We ran rev-vdW-DF2 on Mo(C5H7O2)3 adsorbed on Al-modified Mo(110) (14.3 Al adatoms per nm²) (1.75 nm² cell, acac: acetylacetonate) and found that its net adsorbate charge (Bader partitioning of the electron density) is 0.10 e, its ΔΦ_ads is -1.05 eV and its highest adsorbate normal-mode frequency (harmonic approximation) is 3114 cm-1.
When TiCpCl3 adsorbed on Si-terminated C54-TiSi2(111) precovered with 13.9 H per nm² (supercell area of 1.36 nm²) is calculated with rev-vdW-DF2 (remark: the surface itself rearranges; may include a further rebuilding of the surface), the net adsorbate charge (Bader partitioning of the electron density) is -0.05 e, the ΔΦ_ads is -0.30 eV and the highest adsorbate normal-mode frequency (harmonic approximation) is 3165 cm-1.
We ran rev-vdW-DF2 on MoOBr adsorbed on Si-terminated Mo3Si(110) precovered with 8.9 O per nm² (supercell area of 1.35 nm²) (remark: the surface itself rearranges; the layer has a lower arrangement that the search missed) and found that its net adsorbate charge (Bader partitioning of the electron density) is -0.73 e, its ΔΦ_ads is 0.12 eV and its highest adsorbate normal-mode frequency (harmonic approximation) is 644 cm-1.
When CH3OH on the Ru(0001) surface at a trimethylenemethane precoverage of 2.9 nm⁻² (1.02 nm² cell, tmm: trimethylenemethane) is calculated with rev-vdW-DF2, the net adsorbate charge (Bader partitioning of the electron density) is -0.01 e, the ΔΦ_ads is -0.40 eV and the highest adsorbate normal-mode frequency (harmonic approximation) is 3676 cm-1.
When the Al(CH3)2Cl adsorbate on the Al3Sc(111) slab with mixed Al–Sc termination and a pre-existing adlayer of 4.3 N(CH3)2 units per nm² (supercell area of 1.16 nm²) is calculated with rev-vdW-DF2 (remark: the surface itself rearranges; the layer rearranges into a higher form than its reference, and a lower one may exist; an adsorbed state may be short-lived), the net adsorbate charge (Bader partitioning of the electron density) is -0.02 e, the ΔΦ_ads is 0.21 eV and the highest adsorbate normal-mode frequency (harmonic approximation) is 3012 cm-1.
When pyridine adsorbed on bare 4H-SiC(11-20) (associative (non-dissociative) adsorption at 0.93 nm⁻²) is calculated with r2SCAN+rVV10, the Bader net charge on the adsorbed molecule or its fragments is -1.31 e and the vacuum level shift upon adsorption is -0.48 eV.
We ran rev-vdW-DF2 on SiH2Cl2 adsorbed on a CoSi(100) surface terminated by cobalt and silicon and already carrying 1.9 cyclopentadienyl ligands per square nanometer (supercell area of 1.56 nm²) and found that its net adsorbate charge (Bader partitioning of the electron density) is -0.33 e, its ΔΦ_ads is 0.26 eV and its highest adsorbate normal-mode frequency (harmonic approximation) is 2121 cm-1.
We ran r2SCAN+rVV10 on clean GaN(10-10) with adsorbed WCl5 (associative (non-dissociative) adsorption at 1.01 nm⁻²) (remark: at best metastable, as a reacted form is lower in r2SCAN+rVV10) and found that its Bader net charge on the adsorbed molecule or its fragments is -0.45 e, its vacuum level shift upon adsorption is 0.81 eV and its modulus of the adsorbate's Hirshfeld-projected spin magnetic moment is 0.84 μB.